DFT results

Crystal  Space group  Case  Theory  Result
As3Hf2InS9Sc6  P-3m1  -  r²SCAN  ρ 4.02 g cm⁻³; energy relative to competing phases 72 meV atom⁻¹; cohesive energy of the solid 5.30 eV/atom
B4CuLi4  P-3m1  -  r²SCAN+rVV10  E_form -0.07 eV/atom
InSe3Ta  Pnma  -  HSE  theoretical minimum direct energy gap 0.42 eV; theoretical SOC-corrected band gap 0.43 eV
AlCu3O6Sc2  P63/mcm  -  r²SCAN  cell volume per atom 11.8 Å3/atom
Cs8HN21O  Pmm2  -  HSE  theoretical energy gap 4.85 eV
Ba2IrO6  Fm-3m  (331) surface  r²SCAN  surface energy σ 0.41 J/m²
O5Sn3Ti  Pmc21  -  r²SCAN  E_form -1.97 eV/atom
Hf15Ti7RuWO48  Cmm2  -  r²SCANh  theoretical SOC-corrected band gap 1.46 eV; ρ 7.98 g cm⁻³; energy relative to competing phases 64 meV atom⁻¹
BaNbReO7  R-3  -  r²SCAN  shear modulus 24 GPa; elastic modulus 64 GPa
AlN2Sn2Ti4  P-6m2  -  r²SCAN  ρ 5.94 g cm⁻³; energy relative to competing phases 80 meV atom⁻¹; cohesive energy of the solid 5.29 eV/atom; density of states at the Fermi energy 0.49 per eV per atom
AgAlO6Si2  C2/c  V(O)^0  HSE  change in total cell magnetization due to one vacancy 0.00 Bohr magnetons
CCaN6OThY6  P4/mmm  -  r²SCAN+rVV10  theoretical energy gap 0.00 eV
IrSSb  Pca21  carriers: holes  HSE06 with spin-orbit coupling where it matters, averaged at 300 K, over all directions  average effective mass of holes with the HSE06 hybrid functional 0.79 m₀
AsHfRbS  R3m  -  HSE  theoretical energy gap 0.99 eV
As4Ga2GeZn  P-42c  -  r²SCAN+rVV10  ρ 5.35 g cm⁻³; energy relative to competing phases 11 meV atom⁻¹; cohesive energy of the solid 3.32 eV/atom
Ti5BSb3  P63/mcm  -  r²SCAN  ρ 6.76 g cm⁻³; energy relative to competing phases 2 meV atom⁻¹; cohesive energy of the solid 4.81 eV/atom; density of states at the Fermi energy 0.37 per eV per atom